First-principles data

crystal  space group  method  D(EF) [per eV per atom]
AgIn4  I4/m  r²SCAN  0.42
Sr₂Mg₃  Cmce  r²SCAN  0.74
Y2IrIn8  P4/mmm  r²SCAN  0.36
HfRhPtAu  I-4m2  r²SCAN  0.38
Mn₄Pt₁₅Al  P4/mmm  r²SCAN  0.74
BaAuAl3  I4mm  r²SCAN  0.44
MnFeGe  Pnma  r²SCAN  0.31
La₂Mg₄FeCu  Amm2  r²SCAN  0.57
CaMgSn₆  P4/mmm  r²SCAN  0.35
MgRh₃  I4/mmm  r²SCAN  0.71
Ba₇InBi₂O₂  I4/mmm  r²SCAN+rVV10  0.12
Y₃Sc₃CoIn₂  P6̄2m  r²SCAN  0.66
Sc₃Ir₄In  R3̄m  r²SCAN  0.034
ordered BaAu₂Ge₁.₅Si₀.₅  P4̄m2  r²SCAN  0.41
Sr₂Pd₄In₃Sn  P4̄m2  r²SCAN  0.44
Ca₅Pd₆Si₆  Im3̄m  r²SCAN  0.32